Simulation summary

crystal  symmetry  method  result
intermetallic Pt5Ni4Cu  P4/mmm  HSE06  net magnetic moment 0.60 μB/atom
MnFeSi  P-62m  r2SCAN  volume 12.1 Å³/atom
Pb2Ge5Se5Te2  Imm2  HSE06  theoretical band gap 0.57 eV
ZrPbO4 (zirconium lead oxide)  I41md  MACE-MPA-0+D3(BJ) (machine-learned potential)  lowest optical phonon at the zone centre (negative if imaginary) 55.28 cm⁻¹